Computed values

PBEsol run on ordered Ge0.5Si2.5N4 (space group I-4, no. 82), +1.5% isotropic strain within the (100) plane (remark: doubtful) finished: direction-averaged hole mass m_h (harmonic mean) = 1.337 m₀
GFN1-xTB (tight binding) run on ordered Sn0.25Si0.25Ge0.5 (space group Pmm2, no. 25), under 1 GPa pressure finished: atomic volume = 25 Å3/atom